According to DFT-r2SCAN, Al4NPAs2 (Pm) has a mean distance between the Al site and its first-shell neighbors of 2.189 angstrom.
At the DFT-r2SCAN level, AlGa3NAs3 (Pm, no. 6) shows a mean distance between the Al site and its first-shell neighbors of 1.899 angstrom.
According to DFT-r2SCAN, Al4SnO8 (C2/m, no. 12) has a mean distance between the Al site and its first-shell neighbors of 1.871 angstrom.